Simulation summary

| crystal | symmetry | system | theory | substitution energy [eV] |
|---|---|---|---|---|
| Pt2S2SeTe | Cm | Bi substituting for Pt (next to 1 S, 2 Se and 3 Te), 1 in 12 | rVV10 | 1.29 |